Simulation summary

ZnCaP in C2/m was studied in DFT (r2SCAN), where its Zn–P nearest-neighbor distance equals 2.48 angstrom and its Ca–P nearest-neighbor distance equals 2.87 angstrom.

Within DFT (r2SCAN), Ca3Ir2C in C2/c is found to have an Ir–C nearest-neighbor distance of 1.88 angstrom and a Ca–C nearest-neighbor distance of 2.67 angstrom.

MoKRb₂F₆ in Fm3̄m was studied in r2SCAN+U, where its Mo–F nearest-neighbor distance equals 2.06 angstrom, its K–F nearest-neighbor distance equals 2.48 angstrom and its Rb–F nearest-neighbor distance equals 3.22 angstrom.

Within r2SCAN+rVV10, NaSbBr₂Cl₄ in P4₂/m is found to have a Sb–Cl nearest-neighbor distance of 2.41 angstrom, a Sb–Br nearest-neighbor distance of 2.55 angstrom and a Na–Cl nearest-neighbor distance of 2.80 angstrom.

Pd₅Mg₂ in C2/c was studied in DFT (r2SCAN), where its Mg–Pd nearest-neighbor distance equals 2.67 angstrom.

SnIn₂CaCl₆ in R3 was studied in r2SCAN+rVV10, where its Ca–Cl nearest-neighbor distance equals 2.72 angstrom, its Sn–Cl nearest-neighbor distance equals 2.77 angstrom and its In–Cl nearest-neighbor distance equals 3.04 angstrom.

Within DFT (r2SCAN), Ag₂CaSi₂ in P4/nmm is found to have an Ag–Si nearest-neighbor distance of 2.46 angstrom and a Ca–Si nearest-neighbor distance of 3.20 angstrom.

Zn₆CuNiBa₂ in Fm3̄m was studied in DFT (r2SCAN), where its Ni–Zn nearest-neighbor distance equals 2.34 angstrom, its Cu–Zn nearest-neighbor distance equals 2.41 angstrom and its Ba–Zn nearest-neighbor distance equals 3.36 angstrom.

Au₂MgY in P4/mmm was studied in DFT (r2SCAN), where its Mg–Au nearest-neighbor distance equals 2.90 angstrom and its Y–Au nearest-neighbor distance equals 3.06 angstrom.

K2Ag2SiS4 in Fddd was studied in DFT (r2SCAN), where its Si–S nearest-neighbor distance equals 2.15 angstrom, its Ag–S nearest-neighbor distance equals 2.41 angstrom and its K–S nearest-neighbor distance equals 3.22 angstrom.

Within DFT (r2SCAN), CuTbSrS₃ in Cmcm is found to have a Cu–S nearest-neighbor distance of 2.32 angstrom, a Tb–S nearest-neighbor distance of 2.75 angstrom and a Sr–S nearest-neighbor distance of 2.99 angstrom.

Ba2PdTiO6 in Fm-3m was studied in DFT (r2SCAN), where its Ti–O nearest-neighbor distance equals 1.97 angstrom, its Pd–O nearest-neighbor distance equals 2.03 angstrom and its Ba–O nearest-neighbor distance equals 2.83 angstrom.

Within DFT (r2SCAN), Ag₃Sr₂Ba₃ in Cmcm is found to have a closest Ag–Ag contact distance of 2.91 angstrom, a Sr–Ag nearest-neighbor distance of 3.33 angstrom and a Ba–Ag nearest-neighbor distance of 3.58 angstrom.

CoLaSi₃ in I4mm was studied in DFT (r2SCAN), where its Co–Si nearest-neighbor distance equals 2.28 angstrom and its La–Si nearest-neighbor distance equals 3.04 angstrom.

Within DFT (r2SCAN), RhLa₂CaSr in P4/mmm is found to have a La–Rh nearest-neighbor distance of 2.81 angstrom, a Ca–Rh nearest-neighbor distance of 3.01 angstrom and a Sr–Ca nearest-neighbor distance of 3.97 angstrom.

CuPb₃Ge₅O₁₄ in C2/c was studied in DFT (r2SCAN), where its Ge–O nearest-neighbor distance equals 1.72 angstrom, its Cu–O nearest-neighbor distance equals 1.92 angstrom and its Pb–O nearest-neighbor distance equals 2.27 angstrom.

Rh₄ZrSc₃ in R3̄m was studied in DFT (r2SCAN), where its Zr–Rh nearest-neighbor distance equals 2.77 angstrom and its Sc–Rh nearest-neighbor distance equals 2.78 angstrom.

Within DFT (r2SCAN), ULiNa₂S₄ in P2/m is found to have a U–S nearest-neighbor distance of 2.52 angstrom, a Li–S nearest-neighbor distance of 2.61 angstrom and a Na–S nearest-neighbor distance of 2.82 angstrom.

hexacyanocobaltic acid (CoC₆N₆H₃) in P3̄1m was studied in DFT (r2SCAN), where its C–N nearest-neighbor distance equals 1.15 angstrom, its N–H nearest-neighbor distance equals 1.26 angstrom and its Co–C nearest-neighbor distance equals 1.87 angstrom.

YbNi3 in R-3m was studied in DFT (r2SCAN), where its closest Ni–Ni contact distance equals 2.40 angstrom and its Yb–Ni nearest-neighbor distance equals 2.83 angstrom.

TcKBr₆Cl in P1 was studied in r2SCAN+rVV10, where its Br–Cl nearest-neighbor distance equals 2.41 angstrom, its Tc–Br nearest-neighbor distance equals 2.45 angstrom and its K–Br nearest-neighbor distance equals 3.21 angstrom.

Pb₂Pt₃Se₂ in Cmcm was studied in DFT (r2SCAN), where its Pt–Se nearest-neighbor distance equals 2.43 angstrom and its Pt–Pb nearest-neighbor distance equals 2.77 angstrom.

Ba3SnN in Pm-3m was studied in r2SCAN+rVV10, where its Ba–N nearest-neighbor distance equals 2.75 angstrom and its Ba–Sn nearest-neighbor distance equals 3.89 angstrom.

Within DFT (r2SCAN), SnZnAsP in I2₁2₁2₁ is found to have a Zn–P nearest-neighbor distance of 2.38 angstrom, a Zn–As nearest-neighbor distance of 2.46 angstrom and a Sn–P nearest-neighbor distance of 2.54 angstrom.